* RbBrF2 (P63/mmc), point defect Te(Br), 1 out of 8: DFT-PBEsol total magnetic moment per cell 1.002 μ_B
* ThOI2 (R3m), point defect Y(Th), 1 out of 7: vdW-DF2 calculated largest gap near EF 1.635 eV, calculated HOMO-LUMO gap 0.000 eV
* Ca4Pd2Au (R-3m): DFT-PBEsol density of states within about 0.2 eV of the Fermi energy 0.446 states/eV per atom, Hill shear modulus 20.11 GPa, Hill Young's modulus EH 52.74 GPa, c11 72.63 GPa, c12 38.54 GPa, c13 32.94 GPa
* Fe2Co5Ge (Pbam): DFT-r2SCAN density of states within about 0.4 eV of the Fermi energy 0.623 states/eV per atom, near-EF spin polarization -49.27 %, maximum atom-resolved spin moment 3.041 μ_B
* BiGaO3(11-20) (R-3), 10.3 Å thick film: r²SCAN+D3(BJ)-ATM ionization potential 6.24 eV
* Y2NiGe6 (Pm), Zr substituting for Y (10-fold site), 1 in 8: r²SCAN+SOC density of states within about 0.4 eV of the Fermi energy 0.243 states/eV per atom
* Li3Ce2C4O12F (P63/mmc): PBEsol+SOC (remark: doubtful: the run may have ended in a false, metastable or unconverged electronic or spin state) magnetic moment per atom 0.09 μ_B/atom
* Sr2TaNbO7 (Amm2): DFT-r2SCAN CBM effective mass 0.77 m₀
* CaLaZnIn (F-43m), point defect Ga(In), 1 out of 8: DFT-PBEsol substitution energy E_sub -0.08 eV
* Ca4MgCdP2As2 (Cm): DFT-PBEsol static k value 16.9
* AlSeO4F (P-1): DFT-HSE06 calculated largest gap near EF 5.794 eV, calculated HOMO-LUMO gap 5.794 eV
* Cr2TeO6 (P42/mnm), (001) surface, 9.1 Å film: r²SCAN+rVV10 ionization potential 7.13 eV